{"formula": "TaCu3", "sg": "Fm-3m", "xc": "r²SCAN", "magnetic moment [μB/atom]": 0.0}
{"formula": "AlFe₂AgTe₄", "sg": "I4̄2m, tetragonal", "xc": "r²SCAN+rVV10", "magnetic moment [μB/atom]": 0.0}
{"formula": "Ti3ZnC2", "sg": "P63/mmc", "case": "compare: mixture", "xc": "BEEF-vdW against the same mixture relaxed again", "ΔE vs. competing-phase mixture (BEEF-vdW) [meV atom⁻¹]": 6}
{"formula": "RhSb", "sg": "Pnma", "lab value": "density = 10.27 g/cm³ (X-ray density)", "xc": "r²SCAN", "crystallographic density D_x [g/cm3]": 10.01, "E_coh [eV atom⁻¹]": 4.52, "electronic DOS g(E_F) [per eV per atom]": 0.372}
{"formula": "Na2BaSiS4", "sg": "I-42m", "xc": "r²SCAN", "magnetic moment [μB/atom]": 0.0}
{"formula": "CoHfSi₃", "sg": "Cmmm, orthorhombic", "case": "temperature: 300", "xc": "r²SCAN", "remark": "without scattering by electrons; metallic, and in good metals electrons carry most of the heat; the lattice part leaves out scattering by electrons, so may be too high", "lattice thermal conductivity along the most conductive direction at 300 K (BTE, r2SCAN) [W/m-K]": 14.55, "mean κ_lat at 300 K with no phonon–isotope scattering (r2SCAN phonon BTE) [W/m-K]": 12.49, "lattice contribution to the thermal conductivity along a at 300 K (Boltzmann transport, r2SCAN functional) [W/m-K]": 14.55, "lattice contribution to the thermal conductivity along b at 300 K (Boltzmann transport, r2SCAN meta-GGA) [W/m-K]": 9.37, "c-axis lattice thermal conductivity at 300 K from the Boltzmann transport equation with r2SCAN [W/m-K]": 13.01}
{"formula": "InMg₂AgTe₄", "sg": "I4̄2m, tetragonal", "xc": "HSE06", "theoretical VBM–CBM gap [eV]": 2.0}
{"formula": "Mn3Si2Se6", "sg": "P-31c", "xc": "r²SCAN+rVV10", "volume per atom [Å³ per atom]": 22}
{"formula": "VMn2PdP2", "sg": "Pmc21", "xc": "r²SCAN", "theoretical VBM–CBM gap [eV]": 0.0}
{"formula": "GaAsSe", "sg": "Pnma, orthorhombic", "xc": "GLLB-SC", "theoretical GLLB-SC direct–fundamental gap difference [eV]": 0.00}
{"formula": "Ni₂BaP₂", "sg": "I4/mmm, tetragonal", "xc": "r²SCAN", "enthalpy of formation [eV atom⁻¹]": -0.9}
{"formula": "Ti5Co", "sg": "Cmcm", "xc": "r²SCAN", "magnetic moment [μB/atom]": 0.0}
{"formula": "Ti₈C₃N₄", "sg": "C2/m, monoclinic", "xc": "a learned potential, Reuss's bound at 300 K, on a structure that the potential relaxed and DFT didn't", "Reuss-averaged bulk modulus B_R at 300 K (ML potential) [GPa]": 247.9}
{"formula": "RuSnBa₃O₇", "sg": "I4mm, tetragonal", "xc": "r²SCAN", "volume per atom [Å³ per atom]": 15}
{"formula": "In₃Mn(212) surface", "sg": "P4₂/mnm, tetragonal", "xc": "r²SCAN", "surface energy [J m-2]": 0.7}
{"formula": "nickel sulphate", "sg": "Cmcm, orthorhombic", "lab value": "formation enthalpy = -1.508 eV/atom (298.15 K)", "xc": "r²SCAN+U", "enthalpy of formation [eV atom⁻¹]": -1.5}